DFT results

B5Mo5Sb (Cmmm, No. 65) / r2SCAN meta-GGA / volume 12 Å³ per atom
CsNb3O8 (C2/m, No. 12) / HSE06 hybrid DFT / magnetic moment 0.0 μB per atom
Ge2Mo3Si4 (Immm, No. 71) / r2SCAN meta-GGA / bulk modulus 204 GPa
CS2TiW (P3m1, No. 156) / r2SCAN+rVV10 / volume 15 Å³ per atom